DFT results

Crystal, Space group, Theory, Result
monoclinic C15H16INO3, P21, r2SCAN+rVV10, absolute value of eQV_zz/h at the iodine nucleus 1850 MHz; highest-frequency I NQR line 554 MHz
monoclinic C4H10CuN2O4, C2/m, r2SCAN+rVV10, absolute value of eQV_zz/h at the copper nucleus 43.1 MHz; highest-frequency Cu NQR line 23.9 MHz
NaGeTeO5, C2/c, r2SCAN, absolute value of eQV_zz/h at the germanium nucleus 9.97 MHz; highest-frequency Ge NQR line 1.55 MHz; EFG tensor eigenvalue V_zz for Te 6.81 ×10²¹ V/m²; electric field gradient asymmetry η at the tellurium nucleus 0.80
monoclinic SrLa(BO3)2, C2/c, r2SCAN, absolute value of eQV_zz/h at the lanthanum nucleus 49.0 MHz; highest-frequency La NQR line 10.2 MHz; EFG tensor eigenvalue V_zz for B 2.67 ×10²¹ V/m²; electric field gradient asymmetry η at the boron nucleus 0.04; absolute value of eQV_zz/h at the boron nucleus 2.62 MHz; highest-frequency B NQR line 1.31 MHz